DFT results

Within DFT (r2SCAN), La2MgPt3Ge4 (P-4m2) is found to have a mean net atomic charge of La from Bader analysis of 1.61 e, a mean net atomic charge of Mg from Bader analysis of 1.56 e, a mean net atomic charge of Pt from Bader analysis of -1.32 e and a mean net atomic charge of Ge from Bader analysis of -0.21 e.
Within DFT (r2SCAN), Ca2Ir2ZnAl3 (Cm) is found to have a mean net atomic charge of Ca from Bader analysis of 1.39 e, a mean net atomic charge of Ir from Bader analysis of -3.48 e, a mean net atomic charge of Zn from Bader analysis of -0.09 e and a mean net atomic charge of Al from Bader analysis of 1.42 e.
Within DFT (r2SCAN), MoNi4Ru (Cmcm) is found to have a mean net atomic charge of Mo from Bader analysis of 0.83 e, a mean net atomic charge of Ni from Bader analysis of -0.16 e and a mean net atomic charge of Ru from Bader analysis of -0.21 e.
Within DFT (r2SCAN), Rb2SrCaF6 (P21/c) is found to have a mean net atomic charge of Rb from Bader analysis of 0.90 e, a mean net atomic charge of Sr from Bader analysis of 1.70 e, a mean net atomic charge of Ca from Bader analysis of 1.67 e and a mean net atomic charge of F from Bader analysis of -0.86 e.
Within r2SCAN+rVV10, Tl3LaPu2Se6 (C2/m) is found to have a mean net atomic charge of Tl from Bader analysis of 0.56 e, a mean net atomic charge of La from Bader analysis of 1.82 e, a mean net atomic charge of Pu from Bader analysis of 1.72 e and a mean net atomic charge of Se from Bader analysis of -1.16 e.
Within DFT (r2SCAN), Mg2Pt3In (P-3m1) is found to have a mean net atomic charge of Mg from Bader analysis of 1.64 e, a mean net atomic charge of Pt from Bader analysis of -1.37 e and a mean net atomic charge of In from Bader analysis of 0.85 e.
Within DFT (r2SCAN), BaCu3In3 (Pmmn) is found to have a mean net atomic charge of Ba from Bader analysis of 1.19 e, a mean net atomic charge of Cu from Bader analysis of -0.42 e and a mean net atomic charge of In from Bader analysis of 0.02 e.
Ba2Pt3CuSn4 (P-4m2) was studied in DFT (r2SCAN), where its mean net atomic charge of Ba from Bader analysis equals 1.29 e, its mean net atomic charge of Pt from Bader analysis equals -1.27 e, its mean net atomic charge of Cu from Bader analysis equals -0.24 e and its mean net atomic charge of Sn from Bader analysis equals 0.37 e.
Within DFT (r2SCAN), Ba2Rh4Si5 (Cmcm) is found to have a mean net atomic charge of Ba from Bader analysis of 1.22 e, a mean net atomic charge of Rh from Bader analysis of -1.06 e and a mean net atomic charge of Si from Bader analysis of 0.36 e.
Ag6CuS4 (C2) was studied in DFT (r2SCAN), where its mean net atomic charge of Ag from Bader analysis equals 0.40 e, its mean net atomic charge of Cu from Bader analysis equals 0.53 e and its mean net atomic charge of S from Bader analysis equals -0.73 e.
Within r2SCAN+rVV10, Cu2TiS3 (P21/m) is found to have a mean net atomic charge of Cu from Bader analysis of 0.45 e, a mean net atomic charge of Ti from Bader analysis of 1.73 e and a mean net atomic charge of S from Bader analysis of -0.87 e.
Within r2SCAN+rVV10, C15H10N4O2 (P-1) is found to have a mean net atomic charge of C from Bader analysis of 0.29 e, a mean net atomic charge of H from Bader analysis of 0.09 e, a mean net atomic charge of O from Bader analysis of -1.20 e and a mean net atomic charge of N from Bader analysis of -0.71 e.
Within r2SCAN+rVV10, BaAl2Br8 (P2/c) is found to have a mean net atomic charge of Ba from Bader analysis of 1.59 e, a mean net atomic charge of Al from Bader analysis of 2.36 e and a mean net atomic charge of Br from Bader analysis of -0.79 e.
Ag2GaGeSe4 (I-4) was studied in r2SCAN+rVV10, where its mean net atomic charge of Ag from Bader analysis equals 0.33 e, its mean net atomic charge of Ga from Bader analysis equals 1.06 e, its mean net atomic charge of Ge from Bader analysis equals 0.82 e and its mean net atomic charge of Se from Bader analysis equals -0.63 e.
Within DFT (r2SCAN), Fe5Pt6Ga (Immm) is found to have a mean net atomic charge of Fe from Bader analysis of 0.79 e, a mean net atomic charge of Pt from Bader analysis of -0.79 e and a mean net atomic charge of Ga from Bader analysis of 0.80 e.
Within r2SCAN+rVV10, NaInTe2 (I4/mcm) is found to have a mean net atomic charge of Na from Bader analysis of 0.87 e, a mean net atomic charge of In from Bader analysis of 0.82 e and a mean net atomic charge of Te from Bader analysis of -0.84 e.